DFT results

Within r2SCAN meta-GGA, a neutral H interstitial in Y3Ir2In4 (P-6) (27-atom cell) is found to have a largest displacement of a host atom of 0.094 angstrom.

Within r2SCAN meta-GGA, a neutral O interstitial in BaSr3Pd (Pm-3m) (35-atom cell) is found to have a largest displacement of a host atom of 0.478 angstrom.

A neutral Mn vacancy in Nb2Mn3Rh (P63/mmc) (36-atom cell) was studied in r2SCAN meta-GGA, where its largest displacement of a host atom equals 0.095 angstrom.

A neutral native sodium interstitial in C14 Laves phase KNa2 (36-atom host supercell) was studied in r2SCAN meta-GGA, where its largest displacement of a host atom equals 0.748 angstrom.